compound & symmetry & case & theory & isotropic surface stress f (tensile positive) [N/m] \\
\hline
monoclinic KEuPdO$_3$(001) surface & C2/m, #12 & terminated by K over O & DFT-r2SCAN & 0.1 \\
LaZn4 & Cmcm & (001) surface, ending in half a plane of Zn over LaZn2 & DFT-r2SCAN & 1.1 \\